Simulation summary

PBEsol gives a film, in (11-20) orientation, of Ag3Al (thickness t ≈ 9 Å) (remark: doubtful) a vacuum work function of 4.38 eV.
SevenNet-l3i5 (machine-learned potential) gives tetragonal Ta2Ir2Au in P4/mbm, No. 127 an elastic tensor component C44 of 60.14 GPa and a ν_VRH of 0.418.
PBEsol+D3(BJ) predicts that rhombohedral ZnSiO3 (11-20) in R3m, No. 160 (11.0 Å thick film) (remark: doubtful: it includes the strain energy of another functional's geometry) has a γ_surf of 0.63 J m-2.
PBEsol gives iron substituting for gallium (site 5 of 6) in trigonal Ga6N4PAs in P3m1, No. 156 (substituted fraction x = 1/18) (remark: doubtful: the moment doesn't fit the electron count, so bands are partly filled on this k-mesh) a net spin magnetic moment per cell of 4.028 μ_B and a highest spin magnetic moment among all atomic sites of 3.379 μ_B.